rev-vdW-DF2//r2SCAN+rVV10 gives the reaction O-H* + SiH(NMe2)3 → O-SiH(NMe2)2* + HNMe2 (SiH(NMe2)3 = tris(dimethylamino)silane) at a full inhibitor layer of (dimethylamino)trimethylsilane (bound by SiMe3(NMe2) + H* → SiC3H9* + C2H7N; 2.8 per nm²) on a-SiO₂ with a surface OH coverage of 4.1 per nm² (1.45 nm² cell) (remark: not checked against measurements; a higher saddle may lie on the way; an unconfirmed saddle; one patch of a glass that a learned potential made; the slab has a lower form) a transition-state energy (relative to the separated reactants) of 1.68 eV, an activation barrier (from the adsorbed state) of 2.24 eV and a shift of the transition-state energy by the inhibitor (inhibited less uninhibited surface, each at its best site) of 2.24 eV.

rev-vdW-DF2//r2SCAN+rVV10 gives the reaction [C5H6O2]H* + RuCp2 → [C5H6O2]Ru(C5H5)* + CpH (RuCp2 = bis(cyclopentadienyl)ruthenium) at a full inhibitor layer of acetylacetone (enol) (bound by Hacac → C5H7O2* + ½ H2; 2.5 per nm²), less one molecule per cell, on clean Ru(0001) surface (1.57 nm² cell) (remark: not checked against measurements; from a constrained structure, not a true saddle) a transition-state energy (relative to the separated reactants) of 0.37 eV and an activation barrier (from the adsorbed state) of 1.03 eV.

r2SCAN+rVV10 predicts that the reaction MoO2(acac)2 → C10H13MoO6* + H* (by C-H scission; MoO2(acac)2 = bis(acetylacetonato)dioxomolybdenum) at a full inhibitor layer of aniline (bound by aniline → C6H6N* + ½ H2; 2.0 per nm²) on clean W(110) surface (1.48 nm² cell) (remark: not checked against measurements) has a transition-state energy (relative to the separated reactants) of -2.81 eV, an activation barrier (from the adsorbed state) of 1.73 eV, a shift of the transition-state energy by the inhibitor (inhibited less uninhibited surface, each at its best site) of 3.49 eV and a reaction energy (from the separated reactants to the adsorbed products) of -4.36 eV.

ωB97M-V//r2SCAN+rVV10 gives the reaction O-H* + WF6 → O-WF5* + HF at a full inhibitor layer of acetic acid (bound by AcOH + OH* → C2H3O2* + H2O; 5.4 per nm²), less one molecule per cell, on a-Al₂O₃ with a surface OH coverage of 7.2 per nm² (1.11 nm² cell) (remark: not checked against measurements; one patch of a glass that a learned potential made; the reference layer relaxed to a lower form; the slab has a lower form) a transition-state energy (relative to the separated reactants) of 1.18 eV, an activation barrier (from the adsorbed state) of 1.74 eV, a shift of the transition-state energy by the inhibitor (inhibited less uninhibited surface, each at its best site) of 1.84 eV, a reaction energy (from the separated reactants to the adsorbed products) of 0.56 eV and a reaction energy (from the separated reactants to the separated products) of 0.16 eV.

optB88-vdW//r2SCAN+rVV10 predicts that the reaction AlMe2(OiPr) → AlMe(OiPr)* + Me* (AlMe2(OiPr) = isopropoxodimethylaluminium) at a full inhibitor layer of acetic acid (bound by AcOH → C2H3O2* + ½ H2; 6.7 per nm²), less one molecule per cell, on bare Cu(111) (1.48 nm² cell) (remark: not checked against measurements; an unconfirmed saddle; the inhibitors move aside, over an unknown barrier) has a transition-state energy (relative to the separated reactants) of -0.11 eV, an activation barrier (from the adsorbed state) of 1.11 eV and a shift of the transition-state energy by the inhibitor (inhibited less uninhibited surface, each at its best site) of 0.67 eV.

HSE06-D3(BJ)//r2SCAN+rVV10 gives the reaction N-H* + Ti(NMe2)4 → N-Ti(NMe2)3* + HNMe2 (Ti(NMe2)4 = tetrakis(dimethylamido)titanium) at a full inhibitor layer of acetylacetone (enol) (bound by Hacac + NH2* → C5H7O2* + NH3; 3.4 per nm²) on amorphous Si3N4 with 4.3 NH2 and 4.3 NH per nm² (1.16 nm² cell) (remark: not checked against measurements; from a constrained structure, not a true saddle; its edge-sharing tetrahedra may be unusually reactive; one patch of a glass that a learned potential made; the slab has a lower form) a transition-state energy (relative to the separated reactants) of 6.73 eV, an activation barrier (from the adsorbed state) of 7.48 eV and a shift of the transition-state energy by the inhibitor (inhibited less uninhibited surface, each at its best site) of 7.20 eV.

ωB97M-V//r2SCAN+rVV10 predicts that the reaction Hf(NMe2)4 → HfC8H24N4(H)* (in which the surface's O-H bond parts, with what it took from the surface in brackets; Hf(NMe2)4 = tetrakis(dimethylamido)hafnium) at a full inhibitor layer of 1,3-dimethylimidazol-2-ylidene (bound by IMe + H* → C5H9N2*; 0.8 per nm²) on amorphous HfO2 with 6.7 OH per nm² (1.19 nm² cell) (remark: not checked against measurements; one patch of a glass that a learned potential made) has a transition-state energy (relative to the separated reactants) of -1.27 eV and a shift of the transition-state energy by the inhibitor (inhibited less uninhibited surface, each at its best site) of 1.37 eV.

optB88-vdW//r2SCAN+rVV10 predicts that the reaction Ru(C6H6)(chd) → Ru(chd)* + C6H6* (Ru(C6H6)(chd) = (benzene)(1,3-cyclohexadiene)ruthenium) at a full inhibitor layer of bis(dimethylamino)dimethylsilane (bound by SiMe2(NMe2)2 → SiC4H12N* + C2H6N*; 1.1 per nm²), less one molecule per cell, on bare TiN(100) (1.78 nm² cell) (remark: not checked against measurements; from a constrained structure, not a true saddle) has a transition-state energy (relative to the separated reactants) of -0.57 eV, an activation barrier (from the adsorbed state) of 0.48 eV and a shift of the transition-state energy by the inhibitor (inhibited less uninhibited surface, each at its best site) of 0.42 eV.

rev-vdW-DF2//r2SCAN+rVV10 predicts that the reaction O-H* + MoO2Cl2 → O-MoO2Cl* + HCl at a full inhibitor layer of acetylacetone (enol) (bound by Hacac + OH* → C5H7O2* + H2O; 3.0 per nm²) on hydroxylated monoclinic ZrO₂ (1̄11) surface with a bridging OH density of 4.5 nm⁻² (1.33 nm² cell) (remark: not checked against measurements) has a transition-state energy (relative to the separated reactants) of 0.62 eV, an activation barrier (from the adsorbed state) of 1.08 eV, a shift of the transition-state energy by the inhibitor (inhibited less uninhibited surface, each at its best site) of 2.33 eV, a reaction energy (from the separated reactants to the adsorbed products) of -0.28 eV and a reaction energy (from the separated reactants to the separated products) of 0.18 eV.